Calculated properties

[r²SCAN+rVV10//rev-vdW-DF2] HBr adsorbed on Mo(321) (remark: the same calculation in rev-vdW-DF2 missed its lab check on binding energies): harmonic free energy of adsorption at 10 Pa and 200 °C = 0.37 eV, harmonic free energy of adsorption at 10 Pa and 300 °C = 0.58 eV, harmonic free energy of adsorption at 10 Pa and 400 °C = 0.79 eV
[rev-vdW-DF2] cymene adsorbed on Ru(10-15), cymene: p-cymene (remark: this method missed its lab check on binding energies): harmonic free energy of adsorption at 10 Pa and 200 °C = -1.43 eV, harmonic free energy of adsorption at 10 Pa and 300 °C = -1.11 eV, harmonic free energy of adsorption at 10 Pa and 400 °C = -0.80 eV
[r²SCAN+rVV10//rev-vdW-DF2] SiHI3 bound to the silicon-terminated (10-11) face of hexagonal-phase MoSi2 (remark: the same calculation in rev-vdW-DF2 missed its lab check on binding energies): harmonic free energy of adsorption at 10 Pa and 200 °C = 0.65 eV, harmonic free energy of adsorption at 10 Pa and 300 °C = 0.91 eV, harmonic free energy of adsorption at 10 Pa and 400 °C = 1.18 eV
[RPBE//rev-vdW-DF2] SiH3OC(CH3)(CHC(CH3)(O))* on Ir(211) (remark: the same calculation in rev-vdW-DF2 missed its lab check on binding energies; a lower, chelated state may have been missed; some starts fell apart, so it may be short-lived): harmonic free energy of adsorption at 10 Pa and 200 °C = 0.44 eV, harmonic free energy of adsorption at 10 Pa and 300 °C = 0.75 eV, harmonic free energy of adsorption at 10 Pa and 400 °C = 1.05 eV
[rev-vdW-DF2] Rh(acac)(CO)2 on Rh(211), acac: acetylacetonate (remark: this method missed its lab check on binding energies; some starts fell apart, so it may be short-lived): harmonic free energy of adsorption at 10 Pa and 200 °C = -2.76 eV, harmonic free energy of adsorption at 10 Pa and 300 °C = -2.46 eV, harmonic free energy of adsorption at 10 Pa and 400 °C = -2.18 eV